Calculated properties

Sc2Te (Pnma) was studied in DFT (r2SCAN), where its 1D u_rms(Sc) at 0 K equals 0.049 angstrom and its 1D u_rms(Te) at 0 K equals 0.036 angstrom. Within r2SCAN+rVV10, Al2SSe2 (Imm2) is found to have a 1D u_rms(Al) at 0 K of 0.053 angstrom, a 1D u_rms(Se) at 0 K of 0.043 angstrom and a 1D u_rms(S) at 0 K of 0.057 angstrom. Within DFT (r2SCAN), CaMg2O7Ti2 (Cmc2_1) is found to have a 1D u_rms(Ca) at 0 K of 0.047 angstrom, a 1D u_rms(Mg) at 0 K of 0.052 angstrom, a 1D u_rms(Ti) at 0 K of 0.040 angstrom and a 1D u_rms(O) at 0 K of 0.055 angstrom. Within DFT (r2SCAN), BaFO6PU (P2_1/c) is found to have a 1D u_rms(Ba) at 0 K of 0.042 angstrom, a 1D u_rms(U) at 0 K of 0.029 angstrom, a 1D u_rms(P) at 0 K of 0.042 angstrom, a 1D u_rms(O) at 0 K of 0.064 angstrom and a 1D u_rms(F) at 0 K of 0.065 angstrom. NiSn3Sr (I4mm) was studied in DFT (r2SCAN), where its 1D u_rms(Sr) at 0 K equals 0.047 angstrom, its 1D u_rms(Ni) at 0 K equals 0.045 angstrom and its 1D u_rms(Sn) at 0 K equals 0.040 angstrom. O6RuSr3 (R-3) was studied in DFT (r2SCAN), where its 1D u_rms(Sr) at 0 K equals 0.040 angstrom, its 1D u_rms(Ru) at 0 K equals 0.032 angstrom and its 1D u_rms(O) at 0 K equals 0.059 angstrom. Gd3MnAlS7 (P63) was studied in DFT (r2SCAN), where its 1D u_rms(Gd) at 0 K equals 0.036 angstrom, its 1D u_rms(Mn) at 0 K equals 0.049 angstrom, its 1D u_rms(Al) at 0 K equals 0.050 angstrom and its 1D u_rms(S) at 0 K equals 0.051 angstrom. alpha-triphosphorus pentanitride (C2/c) was studied in DFT (r2SCAN), where its 1D u_rms(P) at 0 K equals 0.037 angstrom and its 1D u_rms(N) at 0 K equals 0.057 angstrom. Within DFT (r2SCAN), IrLiNa2O4 (P2/m) is found to have a 1D u_rms(Na) at 0 K of 0.060 angstrom, a 1D u_rms(Li) at 0 K of 0.090 angstrom, a 1D u_rms(Ir) at 0 K of 0.026 angstrom and a 1D u_rms(O) at 0 K of 0.053 angstrom. Within r2SCAN+rVV10, KRbS (Pnma) is found to have a 1D u_rms(Rb) at 0 K of 0.058 angstrom, a 1D u_rms(K) at 0 K of 0.064 angstrom and a 1D u_rms(S) at 0 K of 0.064 angstrom. Within r2SCAN+rVV10, GaK2NaP2 (Ibam) is found to have a 1D u_rms(K) at 0 K of 0.066 angstrom, a 1D u_rms(Na) at 0 K of 0.067 angstrom, a 1D u_rms(Ga) at 0 K of 0.044 angstrom and a 1D u_rms(P) at 0 K of 0.055 angstrom. Cu2O2Tl (Imma) was studied in DFT (r2SCAN), where its 1D u_rms(Tl) at 0 K equals 0.042 angstrom, its 1D u_rms(Cu) at 0 K equals 0.048 angstrom and its 1D u_rms(O) at 0 K equals 0.059 angstrom.